First-principles data

We ran r2SCAN on LaRh2Bi (Pnma) and found that its shortest Rh–Rh distance is 2.71 Å, its nearest-neighbour Rh–Bi distance is 2.76 Å and its nearest-neighbour La–Rh distance is 2.79 Å.